Calculations on an H atom (neighbours Zn at 1.65 Å (which has 2 O), Zn at 1.79 Å (3 O); nearest O at 2.67 and 2.68 Å) at an O vacancy holding one H (charge 0; as H on metal; the missing O was bonded to 1 Ga and 3 Zn; nearest metals Zn at 1.6 Å, Ga at 1.9 Å, Zn at 2.3 Å, Zn at 2.3 Å and Ga at 3.2 Å) in amorphous Ga-Zn oxide (Ga:Zn = 1:5) with LAK on r²SCAN geometries (remark: not checked against measurements; a learned potential made the glass; it may ionize in a larger cell; this form is never the stable one in HSE06) yield a ¹H Fermi contact hyperfine coupling of 206 MHz, a weakest principal hyperfine coupling to the hydrogen-1 nucleus of 201 MHz, a ¹H A-tensor principal value (middle by absolute value) of 203 MHz and a principal ¹H hyperfine coupling constant of greatest magnitude of 213 MHz.